We ran r2SCAN+rVV10 on KZrCl₁₄ [P1] and found that its formation energy per atom is -1.0 eV atom⁻¹.
When TlIn₃Br₈ [C2/m] is calculated with r2SCAN+rVV10 shifted to the HSE06 gap, the refractive index at 589 nm for light polarized along b is 1.98, the 589 nm refractive index along an indicatrix axis inclined at 17° to a is 2.03 and the RI at 589 nm (17° from the c axis) is 2.06.
When CoNiSb₄ [P2/m] is calculated with r²SCAN, the elastic constant C46 is -2.3 GPa.
When YScMgAg [F-43m] is calculated with r²SCAN, the minimum Sc–Mg interatomic distance is 3.12 Å and the minimum Y–Ag interatomic distance is 3.12 Å.
We ran r²SCAN on Ti₂Nb₆Ru [C2/m] and found that its Im ε_inter at ħω = 0.5 eV is 178, its Im ε_inter at ħω = 0.75 eV is 83, its Im ε_inter at ħω = 1 eV is 46, its Im ε_inter at ħω = 1.25 eV is 36, its Im ε_inter at ħω = 1.5 eV is 30 and its Im ε_inter at ħω = 2 eV is 29.
When Au₂Zn₃Ga [Pmc2₁] is calculated with r²SCAN, the real permittivity ε′ at 633 nm is -22 and the absorptive part ε2 of the complex permittivity for 633 nm light is 21.
When Ni₃OF₅ [P2/m] is calculated with r2SCAN+U, the minimum Ni–O interatomic distance is 1.90 Å and the minimum Ni–F interatomic distance is 1.99 Å.
When MgAl₂S₄ [R-3m] is calculated with r2SCAN+rVV10, the absolute value of eQV_zz/h at the aluminum nucleus is 9.21 MHz and the max. NQR freq. (Al) is 2.76 MHz.
We ran r²SCAN on LaY2Fe [Pnma] and found that its formation energy per atom is 0.1 eV atom⁻¹.
When Sc₅Mg₄Cu [P4/mmm] is calculated with r²SCAN, the mean Bader effective charge QB of Sc is 1.01 e, the mean Bader effective charge QB of Mg is -0.71 e and the mean Bader effective charge QB of Cu is -2.17 e.
When Ni3RhIr2 [Fddd] is calculated with r²SCAN, the cohesive energy per atom with spin-orbit coupling (SOC) is 5.31 eV atom⁻¹.
When K₂NaPuO₅ [Immm] is calculated with r2SCAN+U, the formation energy per atom is -2.2 eV atom⁻¹.
When Cs₂GeO₃ [P2₁/c] is calculated with r²SCAN, the me*[010] is 0.42 mₑ, the me* at 28° from [101] is 0.43 mₑ and the me* at 20° from [10−1] is 0.44 mₑ.
When Rb₂Sc₂SnS₆ [C2/m] is calculated with r2SCAN+rVV10, the minimum Sn–S interatomic distance is 2.57 Å, the minimum Sc–S interatomic distance is 2.60 Å and the minimum Rb–S interatomic distance is 3.28 Å.
In experiments on Rb2SiF6 (Fm-3m), the refractive index is 1.3534 (at 589 nm). We ran r2SCAN shifted to the HSE06 gap on Rb2SiF6 [P63mc] and found that its ordinary index no at 589 nm (E ⊥ c) is 1.41 and its RI at 589 nm (along c) is 1.40.
When Ti8Zn2C3N3 [P-3m1] is calculated with r²SCAN, the 400–700 nm absorption cross section per volume of a sphere in water in the small-particle limit is 17 μm²/μm³ and the 700–1350 nm absorption cross section per volume of a sphere in water in the small-particle limit is 5.6 μm²/μm³.